* Pb4S3Se (Cmmm, no. 65): RPBE (remark: doubtful: it includes the strain energy of another functional's geometry) configurational energy (I4/mmm ordering taken as zero) -1.784 meV per atom
* Sc3AlN4 (P2/c): r²SCAN (remark: doubtful: it includes the strain energy of another functional's geometry) configurational energy (I4/mmm ordering taken as zero) -24.77 meV per atom